[PBEsol] HfGe2 (Cmcm), Bi substituting for Ge (6-fold site), 25% Bi: density of states within about 0.4 eV of the Fermi level = 0.459 states/eV per atom
[PBE] GaAlN2 (Cm): volume = 11.2 Å³ per atom
[PBE] monoclinic Ni7 Ru1 Si4 (100) (C2/m), 10.1 Å film (remark: doubtful: it includes the strain energy of another functional's geometry): surface energy = 1.89 J/m²
[PBEsol] Nb3 S6 Se2 Sn1, 2D sheet: work function = 5.33 eV
[MACE-MPA-0+D3(BJ) (machine-learned potential)] monoclinic Se (selenium) (C2): shear modulus (Hill average) = 7.23 GPa, Young's modulus (Hill average) = 19.41 GPa, Poisson's ratio (Hill average) = 0.343 [observed: Se (amorphous): shear modulus 3.7 GPa, Young's modulus 10 GPa, Poisson's ratio 0.322 (293 K)]
[PBE+D3(BJ)] monoclinic As₂Te₃ (arsenic telluride) (C2/m): lattice constant a = 14.08 Å, lattice constant b = 4.034 Å, lattice constant c = 9.726 Å, density = 6.444 g/cm³, mean distance to the nearest neighbour = 2.746 Å, β of the conventional cell = 96.23 ° [observed: a = 14.4 Å (300 K, on the paper's own axes), density 6 g/cm³ (300 K)]
[WC] tetragonal Au1 Pt1 Ti2 (110) (P4/mmm), 8.0 Å film: density of states within about 0.2 eV of the Fermi level = 1.136 states/eV per atom
[SCAN] Zn4Te2SeS (P-42m): mean electron mass = 0.14 electron masses